Calculated properties

Crystal  Case  Theory  Remark  Stable charge state q at EF = EV (amorphous Al2O3) [e]  Charge state of lowest formation energy at the conduction band minimum of amorphous Al2O3 [e]
O-vacancy complex with 2 N in place of 2 neighboring O, near the interface between amorphous Al2O3 and the amorphous SiO2 beneath it  1.2 angstroms inside the Al2O3 (amorphous) from interface 1  TASK  one site in one model; shallow levels aren't counted; includes a wider rearrangement of the stack  1  -4